Calculated properties

GGA-PBEsol gives a (110)-oriented surface of K5AuCl4 (space group C2/m) (thickness t = 12.6 Å) a surface energy of 0.31 J/m2.

r²SCAN gives a (10-10)-oriented surface of Pd3AgCu2 (space group P-3m1) (thickness t = 9.4 Å) (remark: doubtful) a work function of 4.75 eV.

SCAN+rVV10 predicts that a neutral missing vanadium atom in NiSe2V2O10 (space group P-1) (30-atom supercell) has a net spin moment of the cell of 3 μB and a largest spin moment on one atom of 1.051 μB.

GGA-PBEsol gives LiTiIrSn (space group F-43m) a median energy of the optical transitions of 2.956 eV.

HSE gives the (11-20) surface of AcCuF6 (space group R-3m) (10.7 Å film) an electron affinity of 7.36 eV.

HSE gives a Bi-for-Te substitution (site 6 of 6) in ordered BeHg0.5Zn1.5Te3 (space group Cm) (1/18 substitution) a substitution energy of 2.29 eV.

TM gives a neutral Bi vacancy in Ti2MoBi (space group P4/mmm) (32-atom cell, from the pure elements) (remark: doubtful: it includes the strain energy of another functional's geometry) a formation energy of 1.92 eV.

PET-OMat-S (machine-learned potential) gives La4Y6PdPt3 (space group P1) a formation energy of -0.70 eV/atom.